PBEsol predicts that Ca₃Mn₂CoRu₃P₆ (F222) has a cell volume per atom of 15 Å^3/atom.
r²SCAN gives TaNbRe₄Mo₂ (P-4m2) a cell volume per atom of 16 Å^3/atom.
r2SCANh gives K₂PbHfSe₄ (P2/m) a cell volume per atom of 29 Å^3/atom.
HSE06 gives Al₄AsSb₃ (Pmm2) a cell volume per atom of 28 Å^3/atom.